{"formula": "water-driven breaking of the Si–O bond in Si(OH)3–OPO(OH)2 (model cluster for PSG) in aqueous solution, promoted by NH3", "case": "3 added explicit waters, c(etchant) = 1 mol/L, along the associative path", "xc": "LC-ωPBE-D3(BJ)/SMD//B3LYP-D4", "remark": "this method missed its lab check", "Gibbs energy of the reactant complex relative to the separated reactants (25 °C) [kJ/mol]": -65.0, "Gibbs energy of the first transition state relative to the separated reactants (Si-O forms and H transfer, 25 °C) [kJ/mol]": -16.7, "Gibbs energy of the intermediate relative to the separated reactants (adduct, 25 °C) [kJ/mol]": -21.0, "Gibbs energy of the product complex relative to the separated reactants (25 °C) [kJ/mol]": -59.3}